Calculated properties

According to transition-state theory on r²SCAN+rVV10, the reaction O-H* + SiMe3(OMe) → O-SiMe3* + MeOH (SiMe3(OMe) = methoxytrimethylsilane) on amorphous SiO2 with 4.1 OH per 100 Å² of surface (A = 1.45 nm², P = 10 Pa) (remark: this method missed its lab check on sticking probabilities; one patch of a glass that a learned potential made; the slab has a lower form) has a Arrhenius activation energy of the reaction from the adsorbed state (250 °C) of 1.48 eV, a log10 of the prefactor of the reaction from the adsorbed state in s⁻¹ (250 °C) of 11.5, a log10 of the rate constant of the reaction from the adsorbed state in s⁻¹ (250 °C) of -2.7, a log10 of the reverse rate constant in s⁻¹ (250 °C) of -1.4 and a log10 of the reaction probability per collision (250 °C) of -11.9.

According to r2SCAN meta-GGA, an O atom (neighbours Ga at 1.84 Å (which has 4 O), Zn at 1.93 Å (3 O), Zn at 2.14 Å (4 O); 2.18 Å from the defect) at an O vacancy holding one H (charge 0; as H on metal; the missing O was bonded to 1 Ga and 2 Zn; nearest metals Ga at 1.8 Å, Zn at 1.9 Å, Zn at 2.1 Å, Zn at 3.0 Å and Ga at 3.4 Å) in amorphous Ga-Zn oxide (Ga:Zn = 1:2) (remark: a learned potential made the glass; this form is never the stable one in HSE06) has a net s spin on the atom (in its PAW sphere) of 0.004 electrons and a net p spin on the atom (in its PAW sphere) of 0.053 electrons.

At the DD-RSH-CAM level, Sn on Cd's site in wurtzite CdS in P63mc (remark: a charge may not be stable) shows a zero phonon line (hole capture at charge +1) of 1.91 eV, a relaxation energy (hole capture at charge +1) of 0.67 eV, a mean phonon energy (hole capture at charge +1) of 35 meV, a lower bound on the Huang Rhys factor (hole capture at charge +1) of 19.3, a classical barrier to nonradiative capture (hole capture at charge +1) of 0.58 eV and an emission peak if radiative (hole capture at charge +1) of 1.24 eV.

At the ωB97M-V//r²SCAN+rVV10 level, the etch reaction InF3(s) + 2 HCl(g) → InFCl2(g) + 2 HF(g) of periodic bulk crystal of InF3 in R-3c (remark: only r2SCAN+rVV10 has a lab check's verdict) shows an overall reaction energy per atom removed of 2.20 eV.

According to r²SCAN+rVV10//rev-vdW-DF2, AlH3(N(CH3)3) adsorbed on Al/Sc-terminated Al3Sc(111) precovered with 16.4 Al per nm² (1.16 nm² cell) (remark: the same calculation in rev-vdW-DF2 missed its lab check on clean surfaces; the surface itself rearranges; an adsorbed state may be short-lived; it may split as it lands) has a change in adsorption energy from the clean surface (positive if weaker) of 0.36 eV.

According to optB88-vdW on rev-vdW-DF2 geometries, an ordered monolayer of the carboxylic acid C19H38O2 (R-COOH → RCOO* + H*, R = octadecyl, H* on a surface anion) on adsorbate-free monoclinic HfO2(-111) surface (grafting density 4.58 molecules/nm², 2 per simulation cell) (remark: this kind of calculation missed its lab check; such changes were mostly too negative) has a change in work function on coating (the step in the vacuum level, with no band bending) of -1.51 eV.

According to DFT-LDA, Ca and Hf co-doped wurtzite AlN (8.33% and 8.33% of cation sites, respectively) ((0001) monodomain film, in-plane biaxial strain 0%, a single quasi-random Al40Ca4Hf4N48 configuration) (remark: not checked against measurements) has an elastic constant C11 of 324 GPa, an elastic constant C12 of 143 GPa, an elastic constant C13 of 124 GPa, an elastic constant C33 of 276 GPa and an elastic constant C44 of 97 GPa.

At the r²SCAN+rVV10 level, a surface As atom (bonded to 2 Ga and As; level with the surface's top heavy atom; one of 4 alike) of GaAs(100)-(2×2), ending in As dimers with one H each shows a bond length As-Ga of 2.46 Å and a bond length As-As of 2.49 Å.

According to a mean-field microkinetic model on r²SCAN+rVV10//rev-vdW-DF2 (worse than guessing on published processes), thermal ALD of Ru on Ru(0001) from Ru(chd)(CO)3, then HCHO (doses: 10 Pa for 2 s then 100 Pa for 10 s, with 5 s purges, chd: 1,3-cyclohexadiene) (remark: this model missed its lab check; the model has no sink for the precursor's carbon, so any that stays limits growth; unlimited, CVD-like growth from an endless supply of gas, with solid C favoured) has a net Ru growth per cycle (100 °C) of 0.16 atoms/nm², a net Ru growth per cycle (200 °C) of 180 atoms/nm² and a net Ru growth per cycle (300 °C) of 18000 atoms/nm².

At the ωB97M-V/SMD//B3LYP-D4 level, the transition state in the aqueous cleavage of the Zn-O bond of Zn(OH)(H2O)2-OGa(OH)2(H2O) (a cluster model of an oxide of In, Ga, Zn or Sn, such as IGZO or ITO) by OH⁻ (3 further explicit waters, etchant at 1 mol/L, hydrolysis; at this point: Zn-O breaks) shows an intrinsic atomic orbital charge on the central Zn of 1.54 e and an intrinsic atomic orbital charge on the leaving O of -0.96 e.

According to scalar-relativistic r²SCAN, an isolated pair of neutral Sc and Sn atoms (lowest electronic state found, spin-unrestricted) has a net number of unpaired spins (2.2 Å apart) of 1.

According to TASK on r²SCAN geometries, Sn-doped SiGe (F-43m, 8.7×10²⁰ cm⁻³, 3.7% of Ge sites substituted) (ordered alloy phase, periodic dopants in the neutral charge state, undoped r2SCAN lattice vectors, spin-orbit effects omitted) (remark: not checked against measurements) has a band velocity relative to the undoped band's (corrected for the array's band folding, conduction band, at the level that one electron per dopant would reach) of 1, a spectral weight kept by the unfolded band (conduction band, at the level that one electron per dopant would reach) of 99 %, a share of the band on Sn (conduction band, at the level that one electron per dopant would reach) of 1.9 % and a share of the band on the replaced atom before doping (conduction band, at the level that one electron per dopant would reach) of 2.0 %.

At the scalar-relativistic r²SCAN level, an isolated neutral Mg–Ir atom pair (lowest-energy electronic solution found) shows a highest occupied orbital energy (0.6 Å apart) of -5.09 eV, a highest occupied orbital energy (0.7 Å apart) of -4.78 eV, a highest occupied orbital energy (0.8 Å apart) of -4.30 eV, a highest occupied orbital energy (0.9 Å apart) of -3.83 eV, a highest occupied orbital energy (1 Å apart) of -3.63 eV and a highest occupied orbital energy (1.1 Å apart) of -3.55 eV.

According to r2SCAN meta-GGA, C at an interstitial site in 2H-AlN (charge state -2, Cs symmetry) has a bond length C-N (at the defect) of 1.535 Å and a net spin moment of 0 μB.

At the HSE06 hybrid DFT level, polar orthorhombic ZrO2 with both Ge substitution (6.25% of cation sites) and uncompensated O-site vacancies (3.12% of O sites) (zero external stress, one Zr30Ge2O62 SQS supercell, one domain, index 1 for the long axis and 3 for the polar axis, pointing along P relative to fluorite) (remark: not checked against measurements) shows an elastic constant C11 of 300 GPa, an elastic constant C22 of 350 GPa, an elastic constant C33 of 337 GPa, an elastic constant C23 of 109 GPa, an elastic constant C13 of 80 GPa and an elastic constant C12 of 108 GPa.

According to HSE06-D3//r²SCAN+rVV10, HCl on hydroxylated wurtzite ZnO (10-10) with 3.0 on-top OH, 3.0 bridging OH and 3.0 co-adsorbed H2O molecules per nm² (non-dissociative adsorption, θ = 0.75 nm⁻²) (remark: not checked against measurements; at best metastable, as a reacted form is lower in r2SCAN+rVV10) has an adsorption energy (negative if bound) of -0.48 eV.

According to optB88-vdW//rev-vdW-DF2, CH3N(C)CHCH2* on Al/Co-terminated CoAl(110) (remark: the same calculation in rev-vdW-DF2 missed its lab check) has a formation energy (against CH4(g), NH3(g) and H2(g)) of 3.85 eV.

According to rev-vdW-DF2, Cu3Al in Pmmn has a volume of 12.3 Å³/atom.

At the PBE0-D3(BJ)//ωB97X-D3(BJ) level, the gas-phase dissociation SiF4(PMe3) → SiF3(PMe3) + F (remark: not checked against measurements) shows a bond dissociation energy at 0 K of 6.29 eV.

At the DD-PBE0 on HSE06 geometries level, a pair made of substitutional N on the O site and an Al-site vacancy in α-Al2O3 in #167 (charge -3, spin 1/2, about C1 symmetry, nucleus: Al with 1 N at 1.83 Å and 5 O at 1.86 to 1.99 Å, 1.83 Å from the atom with the most spin) (remark: the isotropic part lacks core polarization) shows an isotropic ²⁷Al hyperfine coupling a of -34.8 MHz and an axial ²⁷Al hyperfine coupling b (A∥ = a + 2b) of 1.66 MHz.

According to PBE0-D3(BJ)//ωB97X-D3(BJ), gaseous SF6 (name: sulfur hexafluoride) (remark: this method's mean absolute error is over its lab check's limit) has an adiabatic electron affinity of 1.47 eV.

According to rev-vdW-DF2, BuSH adsorbed on bare Ir(111) (non-dissociative adsorption, θ = 0.98 nm⁻²) has a shortest bond from adsorbate S to surface Ir of 2.34 Å.

At the HSE06-D3(BJ)//r²SCAN+rVV10 level, the reaction SiH2Cl2(g) → SiH2Cl* + Cl* (dissociative adsorption) at neighbouring atoms of two dimers in one row (bare Si and bare Si) on otherwise H-covered Si(001)-2×1 (2.36 nm² cell) (remark: r2SCAN+rVV10 missed its lab check on barriers) shows an activation barrier (from the adsorbed state) of 0.29 eV, a transition-state energy (relative to the separated reactants) of -0.26 eV, a reverse barrier of 2.48 eV and an overall barrier (largest rise from any state to a later one) of 0.29 eV.

At the r2SCAN meta-GGA level, w-ZnO:Mg with Mg at 66.7% of cation sites ((0001) film, +1% biaxial strain, one Mg32Zn16O48 SQS) (remark: not checked against measurements) shows an electromechanical coupling kt² of 26.1 %.

At the optB88-vdW//r²SCAN+rVV10 level, the reaction N-H* + WF6 → N-WF5* + HF on non-crystalline Si3N4 with 4.3 surface NH2 and 4.3 surface NH per square nanometer (1.16 nm² supercell) (remark: r2SCAN+rVV10 missed its lab check on barriers; its edge-sharing tetrahedra may be unusually reactive; one patch of a glass that a learned potential made; the saddle may be that of another motion; the slab has a lower form) shows a transition-state energy (relative to the separated reactants) of -0.49 eV.

According to r²SCAN+rVV10, La/Mo co-doped tetragonal HfO2 (P42/nmc) with 12.5% La and 6.25% Mo on the cation sites (fully relaxed Hf26La4Mo2O64 supercell, one special quasi-random structure) (remark: not checked against measurements; the tetragonal cell is distorted, and is tetragonal only on average) has a shortest edge of the pseudocubic cell of 5.131 Å, a middle edge of the pseudocubic cell of 5.135 Å and a longest edge of the pseudocubic cell of 5.307 Å.

According to r²SCAN+rVV10 + transition-state theory with a kT/h prefactor, vacant O site near the boundary between non-crystalline Al2O3 and non-crystalline In3GaZn2O8 (6.6 Å into the amorphous In3GaZn2O8 from interface 2, total charge 0, reaction: the O vacancy + H2 → 2 H on its cations) (remark: one path at one site in one model; the H2 is bound to the site; an end point may not be fully relaxed; more than one step, with one saddle converged; not checked against measurements) has a log10 of the zero-point-corrected reverse rate per second (at 125 °C) of 1.0 and a log10 of the zero-point-corrected reverse rate per second (at 400 °C) of 6.1.

At the HSE06 on r²SCAN geometries level, an O atom (bonded to 1 Ga and 2 Zn at 1.82 to 1.96 Å) in amorphous InGaZnO4 (cooled at 3 K/ps) (defect-free, quenched sample 1) (remark: such values missed their lab check; a learned potential made the glass) shows a quadrupole coupling C_Q of ¹⁷O of -4.51 MHz.

According to DFT (PBEsol), the C11b-WSi2(110)/B1-TaN(111) (7 atomic planes, N-terminated)/C11b-WSi2(110) stack (written from the bottom layer up, lattice-matched with 3:7:3 surface cells, strains up to 3.4%, close-packed rows misoriented by 19° at the lower interface and 19° at the upper) (remark: the same calculation in r2SCAN missed its lab check; an idealized interface; a layer is distorted or partly rebuilt; a lower structure may exist) has a work of adhesion (between the lower WSi2 and the TaN) of 3.14 J/m² and a work of adhesion (between the TaN and the upper WSi2) of 1.55 J/m².

According to RPBE, atomic oxygen on Co(0001) precovered with a monolayer of H at fcc hollow sites (coverage 1.19 per nm², reacted: OH (with H from the surface, on Co)) (remark: not checked against measurements; other products may be lower) has a reactive adsorption energy from the gas (negative if exothermic) of -4.42 eV.

At the optB88-vdW//r²SCAN+rVV10 level, tetrakis(dimethylamido)hafnium adsorbed on a full inhibitor layer of acetylacetone (enol) (bound by Hacac → C5H7O2* + ½ H2; 3.4 per nm²) on clean TiN (100) facet (1.78 nm² supercell) (remark: not checked against measurements; its electronic state is in doubt) shows a molecular adsorption energy (negative if bound) of -0.90 eV.

According to r²SCAN-D4//ωB97X-D3(BJ), the gas-phase dissociative ionization e⁻ + B(iPr)Cl2 → BCl2 + iPr⁺ + 2 e⁻ (remark: not checked against measurements) has a thermochemical threshold energy at 0 K of 11.22 eV.